{"compound": "orthorhombic Pt₅Pd", "space_group": "Cmmm", "system": "under +1.5% shear between [001] and [100]", "method": "EAM (force field)", "lowest zone-centre optic mode frequency (negative when imaginary) [cm^-1]": 86.43}
{"compound": "Sn3Ge5", "space_group": "Cm", "system": "+3% biaxial strain in the (001) plane, other dimensions held", "method": "DFT (PBEsol)", "lowest zone-centre optic mode frequency (negative when imaginary) [cm^-1]": 42.22}
{"compound": "monoclinic Bi₄SOSe₂Cl₄", "space_group": "Cm", "system": "[001] axis strained by +4.5%, remaining dimensions unchanged", "method": "r²SCAN+D3(BJ)", "lowest zone-centre optic mode frequency (negative when imaginary) [cm^-1]": -36.74}
{"compound": "orthorhombic Ga₃AlPAs₃", "space_group": "Pmm2", "system": "uniaxial [010] strain of -1.5%", "method": "DFT (PBEsol)", "lowest zone-centre optic mode frequency (negative when imaginary) [cm^-1]": 66.42}
{"compound": "NbNi2", "space_group": "Immm", "method": "DFT (r2SCAN)", "lowest zone-centre optic mode frequency (negative when imaginary) [cm^-1]": 169.6}
{"compound": "Al6N5As", "space_group": "P31m", "method": "DFT (PBEsol)", "lowest zone-centre optic mode frequency (negative when imaginary) [cm^-1]": 168.6, "direction-averaged optical dielectric constant": 5.879, "average lattice thermal conductivity at room temperature [W m⁻¹ K⁻¹]": 45.48, "κL (⊥ c, 300 K) [W m⁻¹ K⁻¹]": 44.00, "c-axis lattice thermal conductivity at room temperature [W m⁻¹ K⁻¹]": 48.43, "directionally averaged lattice thermal conductivity at room temperature without isotope scattering [W m⁻¹ K⁻¹]": 45.49}
{"compound": "orthorhombic YZn₃Ru₂", "space_group": "Cmmm", "system": "cell parameters taken from YZn₃Co₂", "method": "DFT (r2SCAN)", "lowest zone-centre optic mode frequency (negative when imaginary) [cm^-1]": 62.06}
{"compound": "tetragonal Ti₄TaCo₃", "space_group": "P4/mmm", "system": "uniaxial [110] strain of +1.6%", "method": "DFT (PBEsol)", "lowest zone-centre optic mode frequency (negative when imaginary) [cm^-1]": 64.73}
{"compound": "Ni2TaAl3", "space_group": "Cmmm", "system": "on the lattice of Ti2TaAl3", "method": "DFT (PBEsol)", "lowest zone-centre optic mode frequency (negative when imaginary) [cm^-1]": 44.23}
{"compound": "CsRbHCl", "space_group": "R3m", "system": "-0.8% biaxial strain in the (0001) plane", "method": "PET-OMat-S (machine-learned potential)", "lowest zone-centre optic mode frequency (negative when imaginary) [cm^-1]": 45.41}
{"compound": "cubic W₃Fe", "space_group": "Fm-3m", "method": "SevenNet-l3i5 (machine-learned potential)", "remark": "not the ground state", "lowest zone-centre optic mode frequency (negative when imaginary) [cm^-1]": 23.39}
{"compound": "plattnerite (PbO₂)", "system": "(100) in-plane biaxial strain of -1.2%", "method": "vdW-DF3-opt1", "lowest zone-centre optic mode frequency (negative when imaginary) [cm^-1]": 83.50}
{"compound": "Ca3Hf2ZrO9", "space_group": "Cmmm", "method": "SevenNet-l3i5 (machine-learned potential)", "lowest zone-centre optic mode frequency (negative when imaginary) [cm^-1]": -176.8}
{"compound": "CoNi2Al", "space_group": "R-3m", "system": "on the lattice of CoNi2Cu", "method": "DFT (r2SCAN)", "lowest zone-centre optic mode frequency (negative when imaginary) [cm^-1]": 99.71}
{"compound": "hexagonal LaCuIn", "space_group": "P6₃/mmc", "method": "MACE-MPA-0 (machine-learned potential)", "lowest zone-centre optic mode frequency (negative when imaginary) [cm^-1]": -27.15}
{"compound": "Ti4MoWC4", "space_group": "Pm", "system": "-0.75% biaxial strain in the (001) plane", "method": "DFT (r2SCAN)", "lowest zone-centre optic mode frequency (negative when imaginary) [cm^-1]": 131.5}
{"compound": "orthorhombic BiMoN₃", "space_group": "Cmcm", "method": "WC", "lowest zone-centre optic mode frequency (negative when imaginary) [cm^-1]": -50.00}
{"compound": "monoclinic Li₃AgBr₃I", "space_group": "Cm", "method": "hybrid DFT (HSE06)", "lowest zone-centre optic mode frequency (negative when imaginary) [cm^-1]": 40.81}
{"compound": "PdCoO₂ delafossite", "method": "MACE-MPA-0 (machine-learned potential)", "lowest zone-centre optic mode frequency (negative when imaginary) [cm^-1]": 91.75}
{"compound": "orthorhombic CaZr₂SO₈", "space_group": "Cmmm", "method": "MACE-MPA-0 (machine-learned potential)", "lowest zone-centre optic mode frequency (negative when imaginary) [cm^-1]": 81.12}
{"compound": "monoclinic HfZrMo₂Si₂", "space_group": "Cm", "method": "DFT (PBEsol)", "lowest zone-centre optic mode frequency (negative when imaginary) [cm^-1]": 126.6, "electron-phonon mass enhancement parameter λ": 0.233, "300 K electron mean free path [nm]": 6.003}
{"compound": "monoclinic Ni₄CdSb", "space_group": "C2/m", "method": "MACE-MPA-0 (machine-learned potential)", "lowest zone-centre optic mode frequency (negative when imaginary) [cm^-1]": -52.29}
{"compound": "rhombohedral InAl₄Sb₄As", "space_group": "R3m", "method": "PET-OMat-S (machine-learned potential)", "lowest zone-centre optic mode frequency (negative when imaginary) [cm^-1]": 29.45}
{"compound": "trigonal HfMo₂O₈", "space_group": "P-3m1", "method": "rVV10", "remark": "doubtful: it relaxed to a cell whose proportions differ from the given one's by over 8%", "lowest zone-centre optic mode frequency (negative when imaginary) [cm^-1]": 19.64}
{"compound": "Ca3CoC4", "space_group": "C2/m", "system": "+0.5% biaxial strain in the (100) plane", "method": "DFT (PBEsol)", "lowest zone-centre optic mode frequency (negative when imaginary) [cm^-1]": 77.23}
{"compound": "monoclinic ZrTiS₄Br₄", "space_group": "C2", "method": "BEEF-vdW", "lowest zone-centre optic mode frequency (negative when imaginary) [cm^-1]": 60.59}
{"compound": "trigonal Be₃Zn₃S₄Te₂", "space_group": "P3m1", "method": "DFT (PBEsol)", "lowest zone-centre optic mode frequency (negative when imaginary) [cm^-1]": 40.06, "direction-averaged optical dielectric constant": 6.549, "average lattice thermal conductivity at room temperature [W m⁻¹ K⁻¹]": 18.13, "κL (⊥ c, 300 K) [W m⁻¹ K⁻¹]": 21.02, "directionally averaged lattice thermal conductivity at room temperature without isotope scattering [W m⁻¹ K⁻¹]": 19.45, "n_avg (long-wavelength limit, mean over directions)": 2.559}
{"compound": "monoclinic SrBiBO₄", "space_group": "C2/m", "method": "DFT (r2SCAN)", "lowest zone-centre optic mode frequency (negative when imaginary) [cm^-1]": 46.02, "direction-averaged optical dielectric constant": 3.998, "n_avg (long-wavelength limit, mean over directions)": 2.000}
{"compound": "L10 FePt", "space_group": "P4/mmm", "method": "DFT (PBEsol)", "lowest zone-centre optic mode frequency (negative when imaginary) [cm^-1]": 167.8}
{"compound": "cubic TaRh₂In", "space_group": "Fm-3m", "method": "hybrid DFT (HSE06)", "lowest zone-centre optic mode frequency (negative when imaginary) [cm^-1]": 42.41}
{"compound": "rhombohedral LiBiTe₂", "space_group": "R-3m", "method": "DFT (PBEsol)", "lowest zone-centre optic mode frequency (negative when imaginary) [cm^-1]": 64.00}
{"compound": "tetragonal Ag₅Al", "space_group": "P4/mmm", "system": "at 1.5 GPa", "method": "WC", "lowest zone-centre optic mode frequency (negative when imaginary) [cm^-1]": 62.49}